Computed values

crystal	space group	method	remark	alloy formation enthalpy from the I41/a parent compounds YNbO4 and LaNbO4 [meV atom⁻¹]
LaNb2O8Y	I-4	SevenNet-0 (machine-learned potential)	doubtful: the cell and its end members may not have kept one structure	10.95